Calculated properties

| compound | symmetry | method | result |
|---|---|---|---|
| tetragonal Pd9Fe2Cr | P4/mmm, tetragonal | r2SCAN | number of electrons in occupied 3d states per Cr atom 4.8; occupied Cr 3d band centre relative to EF -1.70 eV; number of electrons in occupied 3d states per Fe atom 6.3; occupied Fe 3d band centre relative to EF -4.04 eV; number of electrons in occupied 4d states per Pd atom 9.3; occupied Pd 4d band centre relative to EF -2.92 eV |
| trigonal PuMgAcO6 | P312, trigonal | r²SCAN+U | mean Bader basin volume V_Bader of Mg 4.7 Å³; mean Bader basin volume V_Bader of Ac 22.8 Å³; mean Bader basin volume V_Bader of Pu 12.9 Å³; mean Bader basin volume V_Bader of O 15.8 Å³ |